Calculations on the band of the Si-O stretch of OH bonded to Si (mixed with the motion of the slab's own bonds; the lower in wavenumber of 2 such; 4 modes per cell) at the reacting site before the step O-H* + Si(nPr)(OMe)3 → O-Si(OMe)3* + C3H8 on amorphous SiO2 surface carrying 4.1 × 10¹⁴ OH/cm² (1.5 nm² per periodic cell) with r2SCAN+rVV10 (remark: not checked against measurements; one small patch, and a learned potential made the glass) yield an infrared intensity per cell for polarization perpendicular to the surface of 270 km/mol.